DFT results

| Crystal | Space group | Case | Method | Density of states within about 0.2 eV of the Fermi level [states/eV per atom] |
|---|---|---|---|---|
| tetragonal LaCoPdSb2 (lanthanum cobalt palladium antimonide) | P4/nmm, #129 | (110)-oriented surface, 6.8 Å slab | hybrid DFT (HSE06) | 0.466 |
| Ru-Cu compound RuCu | - | thin (11-20)-oriented layer, roughly 8 Å in thickness, outermost Ru sites occupied by Ir | BEEF-vdW | 1.244 |